c-elemental silicon, complex of a tellurium substitutional and an oxygen interstitial defect, charge +1, spin 1/2, about Cs symmetry, nucleus: Si with 4 Si at 2.35 to 2.36 Å, 5.75 Å from the atom with the most spin, mean of 2 alike, the higher in isotropic coupling's size of 2 such
functional: hybrid DFT (HSE06)
remark: probably depends on the cell's size; the isotropic part lacks core polarization
isotropic HFCC of ²⁹Si: -22.4 MHz
anisotropic ²⁹Si hyperfine constant b (A∥ = a + 2b): -0.39 MHz

4H-carborundum (P6<sub>3</sub>mc), sulfur dopant on a silicon site, 4H polytype, charge -1, spin 1/2, on the quasi-cubic site of Si, about Cs symmetry, nucleus: Si with 4 C at 1.88 to 1.89 Å, 3.47 Å from the atom with the most spin, mean of 2 alike
functional: DD-PBE0 on HSE06 geometries
remark: rough, as it's sensitive to the k-mesh; the isotropic part lacks core polarization
isotropic HFCC of ²⁹Si: -12.1 MHz
anisotropic ²⁹Si hyperfine constant b (A∥ = a + 2b): -0.19 MHz